MgZn3Se3Te (P3m1), +1% biaxial strain in the (11-20) plane by TASK -> calculated smallest direct gap 1.830 eV
Cd2GeSe4 (I-42m) by CAM-B3LYP+SOC -> calculated smallest direct gap 4.592 eV
BaZn₂Sb (P4mm, No. 99) by r²SCAN -> density of states within about 0.2 eV of the Fermi level 0.513 states/eV per atom, mean Fermi velocity 4.076 10⁵ m/s, Drude plasma energy (mean over directions) 3.090 eV, Drude plasma energy (in the basal plane) 3.160 eV, Drude plasma energy (along c) 2.946 eV, resistivity times mean free path, ρλ (mean over directions) 24.63 10⁻¹⁶ Ω m²
Ta₂NbCN₂ (Pm, No. 6) by r²SCAN -> density of states within about 0.2 eV of the Fermi level 0.213 states/eV per atom